We ran ωB97M-V/SMD//B3LYP-D4 on the aqueous cleavage of the Ge-Ge bond of Ge(OH)-Ge at a corner of a ten-atom cage cut from germanium and capped with H, as on a (111) face (a cluster model of germanium) by water (associative mechanism, in pure water, 3 extra water molecules treated explicitly) (remark: this method missed its lab check) and found that its electronic energy of the 4th TS (H is transferred) minus the sum of the electronic energies of the isolated reactants is 101.3 kJ mol⁻¹ and its electronic energy of the exit-channel complex relative to the separated-reactant asymptote is -18.4 kJ mol⁻¹.